First-principles data

Formula, System, Method, Remark, Result
clean surface of Al2O3 in the amorphous phase, "surface Al atom (bonded to 3 O, and to S of the adsorbate; level with the adsorbate-free surface's top heavy atom) beside reacted H2S (split into SH (on Al) and H (on O)), at a coverage of 0.90/nm²", r2SCAN ΔSCF on r2SCAN+rVV10 geometries, "its lab check passed, but had no case like this; one small patch, and a learned potential made the glass; other products may be lower", Al 2p3/2 core-level shift with respect to the substrate line -0.43 eV; initial-state contribution to the Al 2p3/2 core-level shift relative to the substrate peak -0.57 eV; final-state (screening) contribution to the Al 2p3/2 binding energy shift from the substrate line 0.14 eV
clean RuAl(110), "surface Al atom (bonded to 6 Ru and 3 Al, and to S of the adsorbate; level with the adsorbate-free surface's top heavy atom) beside reacted H2S (split into S (on Al and Ru) and 2 × H (on Ru)), at a coverage of 1.00/nm²", PBEsol ΔSCF on r2SCAN+rVV10 geometries, "its lab check passed, but had no case like this; other products may be lower", Al 2p3/2 core-level shift with respect to the substrate line 0.52 eV
clean NiAl(110), "surface Al atom (bonded to 6 Ni and 3 Al, and to N of the adsorbate; 0.2 Å above the adsorbate-free surface's top heavy atom) beside intact adsorbed SiH2(NMe2)2, at a coverage of 1.08/nm²", RPBE ΔSCF on r2SCAN+rVV10 geometries, "its lab check passed, but had no case like this", Al 2p3/2 core-level shift with respect to the substrate line 0.41 eV